Simulation summary

Q: What does r2SCAN meta-GGA give for tetragonal TiV2Ir [P42/mmc, #131]?
A: The log moment slope with log volume is 2.63 and the hydrostatic bulk modulus is 225 GPa.

Q: What does r2SCAN meta-GGA give for orthorhombic CuAu14Si [Amm2, #38]?
A: The resistivity times mean free path along worst axis is 16.9 ×10⁻¹⁶ Ω m².

Task: estimate the r2SCAN meta-GGA result for monoclinic Li2BaNb2O7 [C2/m, #12].
Answer: mean electron mass 0.60 electron masses

Task: estimate the r2SCAN meta-GGA result for tetragonal BaCuTeF [P4/nmm, #129].
Answer: volume 23 Å³ per atom

Q: What does r2SCAN meta-GGA give for cubic CaLaAuGe [F-43m, #216]?
A: The reflectance (450 nm) is 60 %, the reflectance (550 nm) is 58 %, the reflectance (633 nm) is 48 % and the reflectance (650 nm) is 47 %.

Task: estimate the r2SCAN meta-GGA result for tetragonal Y4SiS3 [I4/mmm, #139].
Answer: interband ε2 (0.5 eV) 18, interband ε2 (0.75 eV) 9.3, interband ε2 (1 eV) 4.9, interband ε2 (1.25 eV) 2.8, interband ε2 (1.5 eV) 3.6 and interband ε2 (2 eV) 5.7

Task: estimate the r2SCAN meta-GGA result for tetragonal La2Ni3PtSb4 [P-4m2, #115].
Answer: plasma frequency 3.65 eV, rms Fermi velocity 5.40 ×10⁵ m/s, resistivity times mean free path 21.0 ×10⁻¹⁶ Ω m², lowest plasma frequency 3.05 eV, highest plasma frequency 3.92 eV and resistivity times mean free path along best axis 17.9 ×10⁻¹⁶ Ω m²

Q: What does r2SCAN meta-GGA give for hexagonal CdO [P63/m, #176]?
A: The bulk over shear modulus is 6.92, the longitudinal sound speed is 4.27 km/s, the transverse sound speed is 1.48 km/s, the mean sound speed is 1.69 km/s, the Debye temperature is 186 K and the minimum lattice thermal conductivity is 0.55 W/(m K).
Experimentally, CdO (NaCl type, Fm-3m) has a Debye temperature of 255 K (298 K, diffraction, X-ray Debye-Waller factors).

Task: estimate the r2SCAN meta-GGA result for BaGe2 [Pnma].
Answer: distance to the next valence band 0.01 eV

Q: What does r2SCAN meta-GGA give for Sr4Pd2Ag3 [C2/m]?
A: The nearest neighbours (Pd–Ag) is 2.80 Å and the nearest neighbours (Sr–Pd) is 3.00 Å.

Q: What does r2SCAN meta-GGA give for Ta3VRu2 [P4/mmm]?
A: The interband ε2 (0.5 eV) is 56, the interband ε2 (0.75 eV) is 42, the interband ε2 (1 eV) is 46, the interband ε2 (1.25 eV) is 48, the interband ε2 (1.5 eV) is 39 and the interband ε2 (2 eV) is 27.

Task: estimate the r2SCAN meta-GGA result for orthorhombic Cu2Mn2O7 [Fdd2, #43].
Answer: mean spins with what they induce (Cu) 0.73 μB and mean spins with what they induce (Mn) 1.73 μB

Task: estimate the r2SCAN meta-GGA result for orthorhombic TiTaMn [Imma, #74].
Answer: plasma frequency 3.52 eV, rms Fermi velocity 3.81 ×10⁵ m/s, resistivity times mean free path 16.5 ×10⁻¹⁶ Ω m², lowest plasma frequency 2.95 eV, highest plasma frequency 4.17 eV and resistivity times mean free path along best axis 12.3 ×10⁻¹⁶ Ω m²

Task: estimate the r²SCAN+rVV10 result for LaIn4SnS8 [R3m].
Answer: electrons per atom (filled shells, La 5d) 1.5, electrons per atom (filled shells, La 4f) 0.2, band centre from the Fermi level (filled shells, La 4f) -2.78 eV, electrons per atom (filled shells, In 5s) 1.0, band centre from the Fermi level (filled shells, In 5s) -6.79 eV and electrons per atom (filled shells, In 5p) 1.5

Q: What does r2SCAN meta-GGA give for Mg4NiAu3 [P4/mmm]?
A: The plasma frequency is 7.06 eV, the rms Fermi velocity is 9.93 ×10⁵ m/s, the resistivity times mean free path is 10.3 ×10⁻¹⁶ Ω m², the lowest plasma frequency is 5.98 eV, the highest plasma frequency is 7.55 eV and the resistivity times mean free path along best axis is 9.19 ×10⁻¹⁶ Ω m².

Task: estimate the r²SCAN + SOC result for tetragonal Cs2AuBr5 [I4mm, #107].
Answer: valence spin splitting 8 meV, valence spin splitting coefficient α 0.09 eV Å and conduction spin splitting 13 meV

Q: What does r2SCAN meta-GGA give for hexagonal Zr5Ge3O [P63/mcm, #193]?
A: The states at the Fermi level per eV per atom of its element (Zr 4d) is 0.71, the states at the Fermi level per eV per atom of its element (Ge 4s) is 0.006, the states at the Fermi level per eV per atom of its element (Ge 4p) is 0.10 and the states at the Fermi level per eV per atom of its element (O 2p) is 0.095.

Task: estimate the r2SCAN meta-GGA result for cubic HfCoRuGa [F-43m, #216].
Answer: calculated band gap with spin-orbit coupling 0.00 eV

Task: estimate the r2SCAN meta-GGA result for tetragonal Fe2NiPdN [P4/mmm, #123].
Answer: states at the Fermi level per eV per atom of its element (Fe 3d) 0.81, states at the Fermi level per eV per atom of its element (Ni 3d) 0.80, states at the Fermi level per eV per atom of its element (Pd 4d) 0.40 and states at the Fermi level per eV per atom of its element (N 2p) 0.14

Task: estimate the r2SCAN meta-GGA result for Sr3Cu2Ga9 [Immm].
Answer: absorption of a small sphere in water (400 to 700 nm) 13 μm²/μm³ and absorption of a small sphere in water (700 to 1350 nm) 4.1 μm²/μm³

Q: What does r²SCAN+U+rVV10 give for tetragonal K2NiCl4 [I4/mmm, #139]?
A: The distance to the next valence band of its spin is 0.00 eV.

Task: estimate the r2SCAN meta-GGA result for orthorhombic CaY4S6 [Cmcm, #63].
Answer: mean Bader basin volume (Ca) 14.0 Å³, mean Bader basin volume (Y) 14.9 Å³ and mean Bader basin volume (S) 29.6 Å³

Q: What does r²SCAN shifted to the HSE06 gap give for cubic RbCdF3 [Pm-3m]?
A: The onset of direct absorption at 10 per μm is 7.38 eV, the direct absorption at 589 nm is 0.00 per μm and the efficiency of an ideal solar cell 0.5 μm thick by direct absorption is 0.0 %.

Task: estimate the r²SCAN+rVV10 result for Na3PaPu2Te6 [C2/m].
Answer: states at the Fermi level per eV per atom of its element (Pa 6d) 0.069, states at the Fermi level per eV per atom of its element (Pa 5f) 0.37, states at the Fermi level per eV per atom of its element (Pu 6d) 0.068, states at the Fermi level per eV per atom of its element (Pu 5f) 4.08, states at the Fermi level per eV per atom of its element (Te 5s) 0.002 and states at the Fermi level per eV per atom of its element (Te 5p) 0.022

Q: What does r2SCAN meta-GGA give for tetragonal La2MgPd3Sb4 [P-4m2, #115]?
A: The states at the Fermi level is 0.28 per eV per atom.

Task: estimate the r²SCAN+U result for hexagonal CePuCl6 [P-6, #174].
Answer: calculated band gap 0.8 eV

Task: estimate the r2SCAN meta-GGA result for monoclinic La8Zn2Ge [C2/m, #12].
Answer: reflectance (450 nm) 63 %, reflectance (550 nm) 66 %, reflectance (633 nm) 65 % and reflectance (650 nm) 65 %

Task: estimate the r2SCAN meta-GGA result for monoclinic Li5ThO5 [C2/m, #12].
Answer: mean Bader charge (Li) 0.90 e, mean Bader charge (Th) 2.66 e and mean Bader charge (O) -1.43 e

Q: What does r2SCAN meta-GGA give for monoclinic Ti8S3 [C2/m, #12]?
A: The mean Bader charge (Ti) is 0.64 e and the mean Bader charge (S) is -1.71 e.

Task: estimate the r2SCAN meta-GGA result for orthorhombic Ag2ZnF5 [Cmcm, #63].
Answer: mean spins with what they induce (Ag) 0.47 μB

Q: What does r²SCAN+rVV10 give for tetragonal Fr4PtO4 [I4/m, #87]?
A: The states at the Fermi level per eV per atom of its element (Pt 5d) is 1.14 and the states at the Fermi level per eV per atom of its element (O 2p) is 0.48.

Q: What does r2SCAN meta-GGA give for monoclinic HfPd5 [C2/m, #12]?
A: The resistivity times mean free path along worst axis is 22.2 ×10⁻¹⁶ Ω m².